Computed values

| formula | symmetry | system | functional | remark | conduction-band effective mass [m_e] | experimental value |
|---|---|---|---|---|---|---|
| rhombohedral In₂Al₃P₂As₃ | R3m, rhombohedral | - | optB86b-vdW | - | 0.09 | - |
| YIn2Ga9N12 | P1 | +3% biaxial strain in the (010) plane, other dimensions held | PBE | - | 0.10 | - |
| tetragonal Ba₂ZrTiO₆ | P4/mmm, tetragonal | - | PBE | - | 0.64 | - |
| rhombohedral LuGa₃O₆ | R3, rhombohedral | - | PBE | - | 0.26 | - |
| rhombohedral K₂TaNbO₆ | R3m, rhombohedral | - | r²SCAN | - | 0.65 | - |
| hexagonal Sc₂GaAlO₆ | P-6m2, hexagonal | -1.2% biaxial strain in the (0001) plane | PBEsol | - | 0.56 | - |
| monoclinic MgCdZn₂O₄ | Pm, monoclinic | +1.6% biaxial strain in the (001) plane | PBE | - | 0.16 | - |
| WMoTe₄ | - | atomically thin sheet | PBE | - | 0.43 | - |
| orthorhombic AlB₃N₄ | Imm2, orthorhombic | - | r2SCAN+D3(BJ) | - | 0.70 | - |
| orthorhombic TiSiO₄ | Cmmm, orthorhombic | - | PBEsol | - | 0.82 | - |
| monoclinic In₄GaBN₆ | Cm, monoclinic | - | r²SCAN | - | 0.11 | - |
| orthorhombic BaSrHfSnO₆ | Pmmm, orthorhombic | +1.6% uniaxial strain along [010], other dimensions held | LDA | - | 0.34 | - |
| tetragonal TaO₂H | P4/mmm, tetragonal | - | PBEsol | - | 0.44 | - |
| orthorhombic TlBr | Cmcm, orthorhombic | - | GLLB-SC | - | 0.32 | TlBr (cubic, Pm-3m): electron mass = 0.5 m_e (polaron) |
| trigonal Cd₆SeTe₅ | P3m1, trigonal | - | PBE | - | 0.06 | - |
| TaNbV2O10 | Pm | - | r2SCAN+D3(BJ)-ATM | doubtful | 1.62 | - |
| Cs3BrI2 | P4/mmm | +1.5% biaxial strain in the (001) plane, other dimensions held | LAK | - | 0.51 | - |
| wurtzite GaP | - | +1.6% biaxial strain in the (10-10) plane, other dimensions held | LDA | - | 0.11 | GaP (F-43m): electron mass = 0.25 m_e (n-type, cyclotron mass, B along [100], pulsed-field cyclotron resonance) |
| orthorhombic PbMgSSe | Pmm2, orthorhombic | - | LDA | - | 0.40 | - |
| KBiZr2O6 | Pmm2 | +3.6% uniaxial strain along [010] | rev-vdW-DF2 | doubtful | 1.30 | - |
| orthorhombic MgCdGa₂Al₂O₈ | Imm2, orthorhombic | +2% uniaxial strain along [100], other dimensions held | MS2 | - | 0.28 | - |
| monoclinic InAl₅N₆ | Cm, monoclinic | +2.4% biaxial strain in the (100) plane | PBEsol | - | 0.26 | - |
| SnSi3O8 | P3 | on the lattice of GeSi3O8 | PBE | - | 0.72 | - |
| cubic Na₂Cd₃Se₄ | P-43m, cubic | - | optB88-vdW | - | 0.10 | - |